1. CuInTe2 [Pmn21], (100) surface, 4.4 Å film: HISS+SOC (remark: doubtful: it includes the strain energy of another functional's geometry) surface energy γ 0.24 J/m^2
2. Mo₂V₃Nb₂ [R3̄m], (0001) face, 18.7 Å film: SOGGA (remark: doubtful: it includes the strain energy of another functional's geometry) surface energy γ 3.16 J/m^2